With r2SCAN+rVV10, we obtain for the band of the symmetric Si-Cl stretch of Cl bonded to Si (mixed with the Hf-O stretch of O bonded to three Hf and Si; skeletal bend at Si bonded to two Cl, two O and Si; the lower in wavenumber of 2 such; one mode per cell) at the reacting site after the step O-H* + Si2Cl6 → O-Si(SiCl3)Cl2* + HCl (SiCl3 = trichlorosilyl) on hydroxylated (-111) surface of monoclinic HfO<sub>2</sub> with 2.3 terminal OH/nm² and 2.3 bridging OH/nm² (simulation cell of 1.3 nm²) (remark: such values missed their lab check in r2SCAN+rVV10; the product may have lower forms) a harmonic vibrational frequency of 414 cm^-1 and a harmonic frequency with H replaced by D of 413 cm^-1. With r2SCAN meta-GGA, we obtain for a Ga atom (neighbours O at 1.85, 1.86 and 1.86 Å; nearest metal Ga at 3.05 Å; 1.95 Å from the defect) with the most spin in its sphere at an O vacancy holding one H (charge 0; as H on metal; the missing O was bonded to 2 In and 1 Ga; nearest metals Ga at 2.0 Å, In at 2.0 Å, In at 2.1 Å, In at 3.7 Å and Ga at 3.7 Å) in amorphous indium-gallium oxide (1:1 In:Ga) (remark: not checked against measurements; a learned potential made the glass; it may ionize in a larger cell; this method's Ga and In couplings were 30 to 70% too small in two measured radicals; the isotropic part lacks core polarization; this form is never the stable one in HSE06) an isotropic hyperfine parameter for ⁶⁹Ga of 2761 MHz, a ⁶⁹Ga hyperfine tensor eigenvalue closest to zero of 2698 MHz, a ⁶⁹Ga hyperfine principal value (intermediate in magnitude) of 2700 MHz and a largest-magnitude ⁶⁹Ga A-tensor principal component of 2886 MHz. Calculations on the reaction C6H6* → cyclo[CCHCHCHCHCH]* + H* on Ru/Si-terminated CsCl-type RuSi(110) precovered with 14.4 Si per nm² (A = 0.97 nm²) with harmonic transition-state theory on rev-vdW-DF2 (remark: this method missed its lab check on clean surfaces' barriers; the surface itself rearranges) yield a log10 of the reverse rate constant in s⁻¹ at 300 °C, per site at unit coverages of 1.2. Calculations on N(CH<sub>3</sub>)<sub>2</sub>* → CH<sub>3</sub>NCH<sub>2</sub>* + H* on Al/Cu-terminated θ-CuAl<sub>2</sub>(101) with rev-vdW-DF2 yield a C–H distance in the transition state, breaking bond of 1.85 Å, an absolute value of the transition-state imaginary frequency, frozen slab of 444 cm^-1, a q<sub>ads</sub>(TS), net Bader charge of -0.84 e and a ZPE correction to E<sub>a</sub>,fwd of -0.19 eV. With r2SCAN+rVV10, we obtain for a shorted MIM capacitor with a wurtzite Al<sub>0.67</sub>Sc<sub>0.33</sub>N(0001) dielectric and W(110) electrodes (8 cation planes thick, ordered alloy with zigzag chains of the rarer cation, bcc W strained to fit the film, abrupt single-domain model, with 1 N added for each outermost cation at its top interface) (remark: not checked against measurements; an electrode reconstructed; such voltages were far off in lab checks, mostly with the wrong sign) a built-in voltage V<sub>bi</sub> (top minus bottom electron barrier, D = 0) of 1.00 V. With r2SCAN+rVV10, we obtain for one Ar atom in x = 1.5 composition of a-SiOₓ modeled by Si<sub>44</sub>O<sub>66</sub> (at one cell's bottleneck, in a ring of 10 Si and 9 O atoms, centred 2.53 Å from the nearest atom of the undisturbed glass, closest contact Ar to O 2.73 Å) (remark: not checked against measurements; the glass is a bond-switching model) an E<sub>a</sub> for permeation (highest transition state on the easiest route through the glass vs. the free gas) of 0.28 eV, an overall diffusion barrier along the optimal minimum-energy path (MEP) through the glass, referenced to the lowest-energy site of 0.52 eV and a ΔZPE (permeation barrier) of 0.02 eV. With ωB97M-V/C-PCM//B3LYP-D4, we obtain for HF<sub>2</sub>⁻ attack on an YCl<sub>2</sub>(H<sub>2</sub>O)-OY(OH)<sub>2</sub>(H<sub>2</sub>O) cluster representing Y<sub>2</sub>O<sub>3</sub> with Y–O bond rupture in aqueous medium (3 additional explicit waters, etchant concentration 1 mol L⁻¹, via initial coordination of the entering ligand to the metal, not the lowest route located) (remark: this method missed its lab check; the metal has fewer neighbors than in many solids, so may react far more easily than its film; the metal may hold too few waters; ωB97M-V's barriers on metals are below measured ones; forms with a further bridge, which can be much lower, were left out) a Gibbs energy of activation at 25 °C taken as the largest increase from the reactants or any preceding minimum of 59.8 kJ mol⁻¹. Calculations on the ligand transfer F* + SnCl4 → Cl* + SnFCl3, which hands Cl to a top Si atom (originally bonded to 3 O and 1 F) on α-cristobalite SiO2(101) with 4.9 F per nm² (1.63 nm² cell) with r2SCAN+rVV10 (remark: this method missed its lab check on barriers) yield an intrinsic barrier from the adsorbed state of 1.49 eV, a TS energy relative to separated reactants of 1.11 eV, an E<sub>TS</sub> − E<sub>products</sub>(ads) of 0.71 eV and a highest overall barrier between any state and a later state, with the desorption step counted of 1.49 eV. With r2SCAN+rVV10//rev-vdW-DF2, we obtain for Al(Me-amd)I2 adsorbed on Al-terminated Ni<sub>2</sub>Al<sub>3</sub>(10-11) (Me-amd: N,N'-dimethylacetamidinate) (remark: the same calculation in rev-vdW-DF2 missed its lab check; an adsorbate has partly split; some starts fell apart, so it may be short-lived) a ΔE<sub>ads</sub> (negative for stable adsorption) of -2.83 eV and a ΔE<sub>f</sub> (vs. Al(s), CH<sub>4</sub>(g), NH<sub>3</sub>(g), HI(g), H<sub>2</sub>(g)) of -1.21 eV. With r2SCAN+rVV10, we obtain for an isolated (01-11)-oriented La<sub>2</sub>O<sub>3</sub> film with 6 cation layers, taken from the hexagonal P-3m1 structure (indices based on a 3.9 × 3.9 × 6.1 Å unit cell, 2×1 supercell, coverage of 3 HF per 55 Å² on each side) (remark: not checked against measurements) an effective coordination number (ECoN) of cation layer 1, counted from the surface (average of the two surfaces) of 6.2, an effective coordination number (ECoN) of cation layer 2, counted from the surface (average of the two surfaces) of 6.0 and an effective coordination number (ECoN) of cation layer 3, counted from the surface (average of the two surfaces) of 5.9. With harmonic transition-state theory on r2SCAN+rVV10//rev-vdW-DF2, we obtain for Ru(acac)3* → Ru(CH<sub>3</sub>C(O)CHC(CH<sub>2</sub>)O)(acac)2* + H* on Ru(10-11) (acac: acetylacetonate) (remark: the same calculation in rev-vdW-DF2 missed its lab check on barriers; close to its periodic image, so may depend on the cell's size) a log10(k<sub>f</sub>/s⁻¹) at 200 °C of 12.4, a log10(k<sub>f</sub>/s⁻¹) at 300 °C of 12.5, a log10(k<sub>f</sub>/s⁻¹) at 400 °C of 12.5 and a log10 of the reverse rate constant in s⁻¹ at 300 °C, per site at unit coverages of 5.6. With HSE06 (relaxed in HSE06), we obtain for an interstitial N<sub>2</sub> molecule in a-InGaZnO of composition In:Ga:Zn = 2:3:1 (remark: a learned potential made the glass; not checked against measurements; a lower hop is often missed; one hop doesn't show how mobile it is) a site-to-site standard deviation of the lowest activation energy for a single N<sub>2</sub> hop (sites beside voids, charge 0) of 0.71 eV. With HSE06-D3(BJ) on r2SCAN+rVV10 geometries, we obtain for one S atom on free-standing graphene with one N_4V_2 centre (a divacancy whose 4 rim atoms are N) (remark: barely checked against measurements) an energy required to remove the atom from its most stable site to the free-atom state of 1.79 eV and a change in adsorption energy from the pristine sheet to the deepest site, negative if more strongly bound of -1.26 eV. Calculations on a Ga atom (bonded to 4 O; 3.67 Å from the defect) at an O vacancy (charge 0; the missing O was bonded to 3 Ga; nearest metals Ga at 1.5 Å, Ga at 1.6 Å, Ga at 2.1 Å, Ga at 3.6 Å and Ga at 3.7 Å) in amorphous gallium-zinc oxide (5:1 Ga:Zn) with LAK on r2SCAN geometries (remark: such values missed their lab check; a learned potential made the glass) yield a quadrupole interaction constant C_Q of the ⁷¹Ga nucleus of 24.9 MHz. With r2SCAN meta-GGA, we obtain for Ti on the Si site paired with a N vacancy in beta-silicon nitride (space group P6<sub>3</sub>/m) (3-coordinate N site, mean N–Si bond length 1.74 Å, spin-only moments 1 μB (charge -2) and 2 μB (charge -3)) (remark: the spin is unsure; such values missed their lab check) a relaxation energy in charge state -2, from the equilibrium geometry of charge state -3 of 0.69 eV, a S<sub>HR</sub> in charge state -2, from the geometry of charge state -3 of 12, an effective phonon energy at charge -2, -2/-3 configuration coordinate of 49 meV, a relaxation energy in charge state -3, from the equilibrium geometry of charge state -2 of 0.63 eV, a S<sub>HR</sub> in charge state -3, from the geometry of charge state -2 of 11 and an effective phonon energy at charge -3, -2/-3 configuration coordinate of 47 meV. Calculations on the reaction MoH2(EtCp)2* → MoH(EtCp)2* + H* on Mo(110) precovered with 9.1 CO per nm² (A = 1.75 nm²) with rev-vdW-DF2 (remark: this method missed its lab check on clean surfaces' barriers) yield a transition-state energy relative to the gas-phase reactant of -2.85 eV and a transition-state destabilization relative to the clean surface, both energies referenced to the gas (positive = less stable) of 1.77 eV. Calculations on the recoil ejection of Br from the surface of Br/Si(100) at a coverage of 1.7 nm⁻² (substrate initially bare with p(2×2) buckled dimers) (PKA: outermost Br with 1 Br–Si bond to the surface, E<sub>PKA</sub> = 4.976 eV, direction: outward normal, cell: 1.18 nm², temperature: 0 K, one trajectory) with r2SCAN molecular dynamics yield a magnetization integrated over the atomic spheres of the Br at 16 fs of 0.00 μ_B, a magnetization integrated over the atomic spheres of the Br at 34.28 fs of 0.00 μ_B, a magnetization integrated over the atomic spheres of the Br at 52.32 fs of 0.00 μ_B, a magnetization integrated over the atomic spheres of the Br at 80.14 fs of 0.00 μ_B, a magnetization integrated over the atomic spheres of the Br at 111.94 fs of 0.41 μ_B and a magnetization integrated over the atomic spheres of the Br at 147.71 fs of 0.42 μ_B. Calculations on I on the S site in rhombohedral molybdenum disulphide (Wyckoff 3a site, 3-fold coordinated by Mo, mean neighbour distance 2.40 Å) with DD-RSH-CAM yield a shortest I–Mo separation, defect charge 0 of 2.73 Å, an I off-site displacement, q = 0 of 0.47 Å, a shortest I–Mo separation, defect charge -1 of 2.82 Å and an I off-site displacement, q = -1 of 0.52 Å. With PBEsol on HSE06 geometries, we obtain for Y on Si's site in zinc-blende SiGe (space group F-43m) (an ordered alloy, charge 0, spin 1/2, about Cs symmetry, nucleus: Y with 4 Ge at 2.73 to 2.82 Å and 1 Si at 3.33 Å, part of the defect, 2.82 Å from the atom with the most spin) (remark: sensitive to the k-mesh) a net unpaired spin inside the atomic Voronoi polyhedron of 0.060 electrons. With HSE06 (relaxed in HSE06), we obtain for N_O in amorphous In-Zn oxide (In:Zn = 1:5) (at an O site with original Zn–O bonds of 2.08 and 2.08 Å and In–O bonds of 2.20 and 2.31 Å) (remark: a learned potential made the glass; not checked against measurements, and a related check on crystals missed; one site in one model; includes a lasting rearrangement of the glass) a (+1/0) thermodynamic transition level below the conduction band edge of 0.39 eV, a (+1/−1) thermodynamic transition level above the valence band edge of 1.50 eV and a (+1/0) thermodynamic transition level above the valence band edge of 1.74 eV. With ωB97M-V//ωB97X-D3(BJ), we obtain for the gas-phase dissociation Pt(CO)2(PMe3) → Pt(CO)(PMe3) + CO (remark: not checked against measurements) a ΔE<sub>diss</sub>(0 K) of 0.93 eV. Calculations on CH<sub>3</sub>NC(CH<sub>3</sub>)NCH<sub>2</sub> adsorbed on the Al-terminated NiAl(100) surface with optB88-vdW//rev-vdW-DF2 (remark: the same calculation in rev-vdW-DF2 missed its lab check on binding energies) yield a harmonic free energy of adsorption at 10 Pa and 200 °C of -2.79 eV, a harmonic free energy of adsorption at 10 Pa and 300 °C of -2.47 eV and a harmonic free energy of adsorption at 10 Pa and 400 °C of -2.16 eV. With RPBE on r2SCAN geometries, we obtain for dissolved Mg in HfC (hafnium carbide) (space group Fm-3m) (chemical-potential range limited by precipitation of the pure elements or by vacancies forming spontaneously, without other compounds as competing phases) (remark: the same calculation in r2SCAN missed its lab check; this route is in doubt) an activation energy for Hf-vacancy-mediated diffusion at equilibrium under Hf-rich conditions, referenced to the most stable site of 10.64 eV and a Q (V_Hf mechanism, equilibrium, C-rich, from the most stable site) of 9.52 eV. With DFT (PBEsol), we obtain for the band of the bend of OH bonded to two Zn (mixed with the twist of SiH2 bonded to two O; torsion of OH bonded to Si; the higher in wavenumber of 2 such; one mode per cell) at the reacting site after the step O-SiH2(NEt2)* + H2O → O-SiH2(OH)* + HNEt2 (earlier: SiH2(NEt2)2 binds at O-H and loses NEt2 as HNEt2) on amorphous InGaZnO<sub>4</sub> slab bearing 6.9 OH per square nanometer of surface (simulation cell of 1.2 nm²) (remark: not checked against measurements; one small patch, and a learned potential made the glass; the product may have lower forms; rough, from few k-points) an IR intensity per cell summed over both in-plane directions of 380 km/mol. With r2SCAN meta-GGA, we obtain for (La, V) co-doped monoclinic Hf<sub>0.5</sub>Zr<sub>0.5</sub>O<sub>2</sub> (P21/c) with 9.38% La and 9.38% V on the cation sites (fully relaxed Hf<sub>13</sub>Zr<sub>13</sub>La<sub>3</sub>V<sub>3</sub>O<sub>64</sub> supercell, one special quasi-random structure) (remark: not checked against measurements) a theoretical energy band gap (counting any defect levels) of 2.41 eV. With PBEsol ΔSCF on r2SCAN+rVV10 geometries, we obtain for an S atom (in C2H5S; bonded to C, and to C of the surface) of reacted EtSH (split into C2H5S (on C) and H (on C)) on bare diamond(100), with symmetric dimers (2×1) (coverage 0.99 per nm²) (remark: its lab check passed, but had no case like this; other products may be lower) a S 2p3/2 BE (vs. E<sub>vac</sub> of the adsorbate-free surface, one-point calibration to experiment) of 168.17 eV. Calculations on interstitial P in GaN (gallium nitride) (charge state 0, 1 unpaired electron, isotropic average) with PBEsol (partly with r2SCAN force constants) + T-matrix and Boltzmann transport (remark: the same calculation in r2SCAN missed its lab check; leaves out scattering by the defect's spin or reorientation; from a small supercell, whose images affect the defect strongly) yield a phonon thermal conductivity at room temperature and a defect density of 1 × 10¹⁷ cm⁻³ of 224 W m⁻¹ K⁻¹, a lattice thermal conductivity (LTC) with 1 × 10^18 defects/cm^3 at room temperature of 218 W m⁻¹ K⁻¹, a lattice thermal conductivity κ<sub>l</sub> (300 K, 1e19 defects/cm³) of 182 W m⁻¹ K⁻¹, a phonon thermal conductivity at room temperature and a defect density of 1 × 10²⁰ cm⁻³ of 93.3 W m⁻¹ K⁻¹ and a lattice thermal conductivity at room temperature for a defect concentration of 1 × 10²¹ cm⁻³ of 32.3 W m⁻¹ K⁻¹. Calculations on Sn on Si's site in TiSi2 (space group Cmcm) (the lowest of the inequivalent sites) with RPBE on r2SCAN geometries (remark: not checked against measurements) yield a dissolution energy of Sn with elemental bulk Sn and Si as reference states of 1.34 eV. Calculations on the dissociation of adsorbed Si<sub>2</sub>H<sub>6</sub> into adsorbed SiH<sub>3</sub>SiH<sub>2</sub> and H on Cl-covered, Si-terminated tetragonal WSi<sub>2</sub>(112) (8.0 Cl nm⁻²) (A = 1.24 nm²) with harmonic transition-state theory on RPBE//rev-vdW-DF2 (remark: the surface itself rearranges; the layer has a lower arrangement that the search missed; the saddle has no imaginary mode on a rigid slab; may include a further rebuilding of the surface; the reactant is unbound in this method, so this means little) yield a log10(k<sub>f</sub>/s⁻¹) at 200 °C of -5.4, a log10(k<sub>f</sub>/s⁻¹) at 300 °C of -2.7 and a log10(k<sub>f</sub>/s⁻¹) at 400 °C of -0.8. With RPBE//rev-vdW-DF2, we obtain for Rh(Me-amd)(CO)<sub>2</sub>* -> Rh(CH<sub>3</sub>NC(CH<sub>3</sub>)NCH<sub>2</sub>)(CO)<sub>2</sub>* + H* on Rh(111) with 6.4×10¹⁴ CH<sub>3</sub> cm⁻² preadsorbed (1.57 nm² cell, Me-amd: N,N'-dimethylacetamidinate) an activation energy (E<sub>a</sub>) relative to the adsorbed reactant state of 1.42 eV and a transition-state destabilization relative to the clean surface, both energies referenced to the gas (positive = less stable) of 1.99 eV. Calculations on the reaction PH2C(CH3)3(g) → PHC(CH3)3* + H* (dissociative adsorption; PHC(CH3)3 goes to the Ga atom and H to the As atom) at two bonded surface atoms (bare Ga and bare As) on clean (110) face of GaAs (surface supercell of 1.35 nm²) with ωB97M-V//r2SCAN+rVV10 (remark: r2SCAN+rVV10 missed its lab check on barriers) yield a forward reaction barrier from the adsorbed state of 1.77 eV, a transition state energy with respect to the isolated reactants of 0.56 eV and a backward reaction barrier of 1.21 eV. Calculations on a regular Si-O bond near the interface of Al2O3 on 4H-SiC(0001) (0.0 Å into the amorphous Al2O3 from interface 1, the Si face, (0001), of 4H-SiC against Al2O3, total charge 0, reaction: Si-O + H2 → Si-H + H-O) with r2SCAN+rVV10 (remark: one path at one site in one model; not checked against measurements) yield an energy of the initial state with respect to the neutral site plus free H<sub>2</sub> of 0.48 eV, an E<sub>TS</sub> relative to neutral site + H<sub>2</sub>(g) of 2.91 eV and an E<sub>FS</sub> − E(site⁰) − E(H<sub>2</sub>, gas) of 1.75 eV.